- fluorinated α-Al$_{2}$O$_{3}$(0001) with 15.3×10¹⁴ bridging F/cm², after adsorbing 5.8×10¹⁴ HF/cm², periodic surface cell, 1.37 nm² in area: r2SCAN+rVV10 (remark: a rebuilt layer, which a real surface needn't reach; from a provisional projection) mean ICOHP of the intact back bonds to Al before the modification (surface O bonded to 1 H of the added atoms) -4.51 eV, mean ICOHP of the intact back bonds to Al after the modification (surface O bonded to 1 H of the added atoms) -4.47 eV
- AlN(0001) at θ(F) = 0.75 ML with respect to top-layer Al, with 4.0 × 10¹⁴ HF cm⁻² adsorbed, periodic surface cell, 1.00 nm² in area: r2SCAN+rVV10 (remark: a rebuilt layer, which a real surface needn't reach; from a provisional projection; the polar slab has an unscreened field) mean ICOHP of the intact back bonds to Al before the modification (lifted surface N bonded to 3 H of the added atoms) -5.81 eV, mean ICOHP of the intact back bonds to Al after the modification (lifted surface N bonded to 3 H of the added atoms) -5.00 eV